Simulation summary

## N2O adsorbed on the clean InP(110) surface, coverage 0.68 per nm², reacted: split into N2 (unbound) and O (on P), 1 N-O bond opened
rev-vdW-DF2//r2SCAN+rVV10 results
remark: the same calculation in r2SCAN+rVV10 missed its lab check; other products may be lower
reactive adsorption energy from the gas (negative if exothermic): -2.27 eV